Calculated properties

* gas-phase dissociation GaMe(dmae)⁺ → Ga(dmae)⁺ + CH3, dmae: 2-dimethylaminoethoxo: ωB97M-V//ωB97X-D3(BJ) (remark: not checked against measurements) dissociation energy at 0 K 3.53 eV